{"compound": "α-cristobalite SiO2(101) surface with 4.9 single silanol groups per nm²", "system": "Pd atom (in a molecule with no bond to the surface; bonded to 4 O) of intact adsorbed Pd(acac)2, coverage 0.61 per nm²", "method": "PBEsol ΔSCF on r²SCAN+rVV10 geometries", "remark": "its lab check passed, but had no case like this; its calibration, in a metal, may not carry over; less sure for a transition metal in a compound", "EB(Pd 3d5/2) (adsorbate-free surface E_vac = 0, calibrated to one experimental line) [eV]": 343.59}